## Ta2PdSe2S4 [C2/m, monoclinic]
r2SCAN+rVV10 results
color coordinate L*: 66
a* coordinate in CIELAB color space: 0.00
b*: -2
colour coordinate C* (CIELAB): 2